A carbon atom occupying a nitrogen lattice site (C_{N}) in theta-tantalum mononitride (1/18 substitution) was studied in DFT (PBEsol), where its lattice parameter a equals 2.929 Å, its cell parameter along the c axis equals 2.868 Å, its average nearest-neighbor distance at the 6-coordinate dopant site equals 2.214 Å and its ΔV_atom/V_atom equals 0.306 %.